La4Pd2N [C2/m] by r2SCAN → 2p orbital population per N atom (occupied states) 3.9, DOS-weighted average of E − E_F over occupied N 2p states -3.00 eV
YAu4Al3 [P4/mmm] by r2SCAN → Y-site V_zz 0.41 ×10²¹ V/m², η of the EFG at Y 0.00
Zr5Si [Cmmm] by r2SCAN → Zr 4d projected DOS at the Fermi level (states/eV per Zr atom) 1.41, Si 3p projected DOS at the Fermi level (states/eV per Si atom) 0.24
FeCoIrZn [F-43m] by r2SCAN → imaginary part of the dielectric constant due to interband transitions at 0.5 eV 22, imaginary part of the dielectric constant due to interband transitions at 0.75 eV 19, imaginary part of the dielectric constant due to interband transitions at 1 eV 16, imaginary part of the dielectric constant due to interband transitions at 1.25 eV 15, imaginary part of the dielectric constant due to interband transitions at 1.5 eV 18, imaginary part of the dielectric constant due to interband transitions at 2 eV 36
TaNbNi2B2 [Amm2] by r2SCAN → average volume per atom 11.0 Å³/atom
K3Ce3HgSe8 [C2/m] by r2SCAN+rVV10 → DOS-weighted average of E − E_F over occupied Hg 5d states -6.53 eV, 4p orbital population per Se atom (occupied states) 4.7, DOS-weighted average of E − E_F over occupied Se 4p states -2.03 eV
Rb2TlMgF5 [Immm] by r2SCAN shifted to the HSE06 gap → index of refraction for a-polarized light (589 nm) 1.60, refractive index along the b axis at 589 nm 1.59, refractive index along the c axis at 589 nm 1.60
Sr2Fe2(PO4)3F2 [P-1] by r2SCAN+U → E_f -2.65 eV/atom